M08-SO gives Be4CoAl (F-43m) an onset of strong absorption (10 per μm) of 3.074 eV, a reflectance at 589 nm of 37.26 %, a refractive index at 589 nm of 4.134, an extinction coefficient at 589 nm of 0.000, a refractive index at 193 nm of 2.645 and an extinction coefficient at 193 nm of 2.830.
DFT (PBEsol) gives TaCo4Cu (F-43m) a density of states within about 0.4 eV of the Fermi level of 1.250 states/eV per atom, a spin polarisation near the Fermi level of -44.31 % and a largest spin moment on one atom of 0.743 μB.
GFN1-xTB (tight binding) predicts that ordered Ge0.25Si0.75 (I-42d) has a volume of 22.6 Å³/atom.
DD-PBE0 predicts that ordered Sn0.5Ge0.5Se2 (P222_1) (periodic 4/4 multilayer) has a median energy of the optical transitions of 5.443 eV.
rev-vdW-DF2 gives Ge2Po2TeS (Pm) (1 + 1 superlattice) a volume of 29.0 Å³/atom.
SevenNet-0 (machine-learned potential) predicts that OsMnSn4 (I422) has a bulk modulus of 74 GPa.
LDA+U gives B2 NdCd (remark: doubtful: the run may have ended in a false, metastable or unconverged electronic or spin state) a volume of 28.7 Å³/atom.
PET-OMAD-S (machine-learned potential) gives Zr2Pd4ZnGa (P-3m1) (periodic 1/1 multilayer) a bulk modulus of 146 GPa.